Calculated properties

When TaGe in P63/mmc is calculated with LDA (remark: doubtful), the mean Fermi velocity is 3.804 10⁵ m/s. When strontium monosilicide in Cmcm is calculated with PBE (remark: doubtful), the mean Fermi velocity is 3.590 10⁵ m/s. When nickel monotelluride in P6₃/mmc (keeping the PdTe lattice) is calculated with PBEsol, the mean Fermi velocity is 4.415 10⁵ m/s, the largest spin moment on one atom is 0.000 μB, the Drude plasma energy (mean over directions) is 5.433 eV, the Drude plasma energy (along c) is 6.206 eV, the resistivity times mean free path, ρλ (mean over directions) is 8.906 10⁻¹⁶ Ω m² and the resistivity times mean free path, ρλ (in the basal plane) is 10.86 10⁻¹⁶ Ω m². We ran PBEsol on In₃Lu in Pm-3m (remark: doubtful) and found that its mean Fermi velocity is 7.280 10⁵ m/s. When AlCuTi₂ in P4/mmm is calculated with PBEsol (remark: doubtful), the mean Fermi velocity is 2.447 10⁵ m/s. We ran PBEsol on SnCdSe₂ in P-4m2 (keeping the CdZnSe₂ lattice) and found that its mean Fermi velocity is 3.752 10⁵ m/s. When SbIn in Pm-3m (keeping the RhIn lattice) is calculated with PBEsol, the mean Fermi velocity is 16.96 10⁵ m/s. We ran PBEsol on In₂CuAg in P3m1 (remark: doubtful) and found that its mean Fermi velocity is 9.427 10⁵ m/s. We ran PBE on hcp Zn in P63/mmc (remark: doubtful) and found that its mean Fermi velocity is 13.88 10⁵ m/s. We ran LDA on L12 PbPd₃ and found that its mean Fermi velocity is 2.172 10⁵ m/s, its shear modulus (Hill average) is 57.32 GPa, its Young's modulus (Hill average) is 155.3 GPa, its elastic constant C11 is 231.2 GPa, its elastic constant C12 is 151.0 GPa and its elastic constant C44 is 72.82 GPa. When Ni3Si in Pm-3m (at 6 GPa) is calculated with PBEsol, the mean Fermi velocity is 1.691 10⁵ m/s, the Drude plasma energy (mean over directions) is 1.887 eV and the resistivity times mean free path, ρλ (mean over directions) is 23.77 10⁻¹⁶ Ω m². We ran LDA on B2 OsHf (remark: doubtful) and found that its mean Fermi velocity is 6.966 10⁵ m/s. When AlCu₂Co in P4/mmm is calculated with SCAN, the mean Fermi velocity is 3.511 10⁵ m/s. We ran r2SCAN on L21 AlRu₂Ti and found that its mean Fermi velocity is 3.464 10⁵ m/s. In the lab, unstrained Ag (Fm-3m) shows a plasma energy of 9.1 eV (300 K, infrared Drude fit). We ran PBE on Ag in Fm-3m (+1.5% shear strain between [110] and [001]) and found that its mean Fermi velocity is 14.18 10⁵ m/s, its Drude plasma energy (mean over directions) is 9.229 eV and its resistivity times mean free path, ρλ (mean over directions) is 8.350 10⁻¹⁶ Ω m². When CuZn in P6₃/mmc is calculated with r2SCAN (remark: doubtful), the mean Fermi velocity is 10.18 10⁵ m/s.